Simulation summary

Crystal; Space group; Case; Method; Remark; Result; measured
monoclinic Sr2YAgSe4 (strontium yttrium silver selenide); P2/m, No. 10; neutral Y on the Ag site, 32 atoms per supercell; r2SCAN+rVV10; -; "theoretical widest gap near the Fermi level 1.189 eV; theoretical gap between filled and empty levels 0.000 eV"; -
tetragonal TiIrGa5 intermetallic; P4/mmm, No. 123; -; PBEsol; -; density of states within about 0.4 eV of the Fermi level 0.467 states/eV per atom; -
tetragonal barium metastannate; P4/mmm, No. 123; neutral vacant O site (site 2 of 2), biaxial ε_∥ = -3% on (001), 30 atoms/cell; r2SCAN+D3(BJ); -; "theoretical widest gap near the Fermi level 2.069 eV; theoretical gap between filled and empty levels 2.069 eV"; BaSnO3 (phase not stated): band gap = 2.99 eV (single crystal, 297 K, indirect, undoped, extrapolated absorption edge, optical absorption)
hexagonal CsIrS2 (cesium iridium sulfide); P63/mmc, No. 194; (11-20) facet, 9.4-Å-thick slab; MS1; -; electron affinity 2.1 eV; -
monoclinic SrO6Br2; Cc, No. 9; N dopant on an O site (site 6 of 6), 1 in every 24 substituted; PBEsol; -; "net spin moment of the cell 1.001 μB; largest spin moment on one atom 0.551 μB"; -
orthorhombic YNbN2 (yttrium niobium nitride); Pnma, No. 62; -; PBEsol; -; bulk modulus 230 GPa; -
monoclinic nickel(II) pyrovanadate; C2/m, No. 12; -; r²SCAN; -; formation energy -2.0 eV per atom; -
orthorhombic CsRbPdSe2 (cesium rubidium palladium selenide); Imm2, No. 44; (010) facet, 11.4-Å-thick slab; r²SCAN; -; ionization potential 4.0 eV; -
hexagonal Mg4Pd2GaAl intermetallic; P-6m2, No. 187; (11-20) facet, 10.9-Å-thick slab; r2SCAN+SOC; doubtful: it includes the strain energy of another functional's geometry; surface energy 1.2 J/m²; -
rhombohedral YSc2N (yttrium scandium nitride); R-3m, No. 166; (11-20) facet, 4.9-Å-thick slab; HSE06; -; theoretical band gap 0.0 eV; -
orthorhombic silver tetrathioarsenate; Pmn21, No. 31; Se dopant on an Ag site (site 2 of 2), 1 in every 12 substituted; r2SCAN+rVV10; doubtful: it includes the strain energy of another functional's geometry; substitution energy 1.3 eV; -
monoclinic VB2F8; C2/m, No. 12; O dopant on a F site (site 3 of 3), 3.12% O substitution; rMS-RPBEl; -; "theoretical widest gap near the Fermi level 1.270 eV; theoretical gap between filled and empty levels 0.420 eV"; -
orthorhombic Sr2PdCu4Sb3 (strontium palladium copper antimonide); C222, No. 21; Bi dopant on a Sb site (4-fold site), 1 in every 9 substituted; MS0; doubtful: it includes the strain energy of another functional's geometry; substitution energy 0.5 eV; -
Ir3CuZn4; I4/mmm; -; LDA; doubtful: it includes the strain energy of another functional's geometry; formation energy -0.2 eV per atom; -
trigonal HfZrTiTe6 (hafnium zirconium titanium telluride); P3m1, No. 156; Bi dopant on a Hf site, 1 in every 4 substituted; r2SCAN-L; -; density of states within about 0.4 eV of the Fermi level 0.403 states/eV per atom; -
rhombohedral SrRhF6 (strontium rhodium fluoride); R-3m, No. 166; (11-20) facet, 7.2-Å-thick slab; CHGNet 0.3.0 (machine-learned potential); -; surface energy 0.0 J/m²; -
hexagonal calcium ruthenium trioxide; P6322, No. 182; In dopant on a Ca site, 1 in every 6 substituted; PBEsol; -; substitution energy 3.9 eV; -
tetragonal HfSc2Ru2Ga intermetallic; I4/mmm, No. 139; -; rev-vdW-DF2; doubtful: it includes the strain energy of another functional's geometry; energy of mixing from Sc3Ru2Ga and Hf3Ru2Ga in the P4/mmm structure -21.33 meV/atom; -
orthorhombic La2AlGa intermetallic; Cmcm, No. 63; -; r²SCAN; -; "transverse speed of sound in a polycrystal 2.473 km/s; elastic Debye temperature 276.2 K"; -
cubic NbMnFeAl intermetallic; F-43m, No. 216; -; PBEsol; -; "elastic constant C12 148.0 GPa; elastic constant C44 122.0 GPa; largest spin moment on one atom 0.675 μB; Poisson's ratio (Hill average) 0.276; longitudinal speed of sound in a polycrystal 6.998 km/s; transverse speed of sound in a polycrystal 3.891 km/s"; -
CrTiWN3; P3m1; neutral W vacancy, 24-atom cell; PBEsol; -; density of states within about 0.4 eV of the Fermi level 0.600 states/eV per atom; -
stannite copper zinc tin selenide; -; Sc dopant on a Sn site, 1 in every 4 substituted; PBEsol; -; theoretical gap between filled and empty levels 0.000 eV; -
tetragonal Ba2Ag3Se2S2(100) surface; I4/mmm, No. 139; 7.1-Å-thick slab; PBEsol; -; theoretical band gap 0.0 eV; -
CrFeCo2; P4/mmm; -; r²SCAN; doubtful; "lattice constant a 3.568 Å; lattice constant c 3.586 Å"; -
ZnSn3O4 (zinc tin oxide); -; ultrathin sheet; LAK; doubtful; ionization potential 3.1 eV; -
tetragonal Sn2PbCdS4 (tin lead cadmium sulfide); P4/mmm, No. 123; -; PET-MAD-S 1.6 (machine-learned potential); doubtful: the cell and its end members may not have kept one structure; energy of mixing from Sn3CdS4 and Pb3CdS4 in the Pm-3m structure 4.211 meV/atom; -
In5Ga3Te4Se4; Cm; sheet, 1 layer; r2SCAN+D3(BJ); -; cleavage energy 0.3 J/m²; -
tetragonal CaBi intermetallic; P4/mmm, No. 123; (110) facet, 10.5-Å-thick slab; r2SCAN+D3(BJ); doubtful; density of states within about 0.2 eV of the Fermi level 0.300 states/eV per atom; -
PdSnSe3; C2/m; neutral Pd vacancy, 30-atom cell, from the pure elements; HSE06; doubtful: it includes the strain energy of another functional's geometry; formation energy 2.7 eV; -
tetragonal Mg2NbRh4In intermetallic; P4/mmm, No. 123; -; HSE06; -; density of states within about 0.4 eV of the Fermi level 0.223 states/eV per atom; -
Zr2VAl3; R-3m; neutral V-on-Al antisite, 24-atom cell; r²SCAN; -; density of states within about 0.4 eV of the Fermi level 0.858 states/eV per atom; -
orthorhombic KAuSe (potassium gold selenide); Cmcm, No. 63; -; HSE06; -; theoretical smallest direct gap 2.974 eV; -